DFT results

* rhombohedral ScInO3 (space group R3), Ge at the In position (site 1 of 2), substituted fraction x = 1/8: SCAN+rVV10 (remark: doubtful: it includes the strain energy of another functional's geometry) ΔE_sub 2.2 eV
* 1T-silicon ditelluride (space group P-3m1), Br at the Te position, substituted fraction x = 1/18: optPBE-vdW ΔE_sub -1.2 eV
* tetragonal CsCl2 (space group I4/mmm), K at the Cs position, substituted fraction x = 1/10: r2SCAN+D4 ΔE_sub 0.2 eV
* tetragonal Sc2GaAl3N6 (space group P4mm), In at the Al position (site 3 of 3), substituted fraction x = 1/12: r2SCAN ΔE_sub 3.3 eV